wurtzite zinc(II) selenide (P63mc); r2SCAN+rVV10; bulk modulus 68 GPa; vs experiment: ZnSe (zincblende, F-43m): bulk modulus = 62 GPa (ultrasonic)